First-principles data

- Ge(110), with one H on each top Ge atom, etch step (*Ge)(*GeH)2GeH + HBr(g) → (*Ge)(*GeH)2GeBr + H2(g) (HBr replacing H), 1.36 nm² cell: r²SCAN+rVV10 Ge-Br distance at the transition state (a bond that the reaction forms) 2.95 Å, H-H distance at the transition state (a bond that the reaction forms) 0.85 Å, Br-H distance at the transition state (a bond that the reaction breaks) 1.97 Å, Ge-H distance at the transition state (a bond that the reaction breaks) 1.93 Å, lower bound on the transition state's imaginary frequency 747 cm-1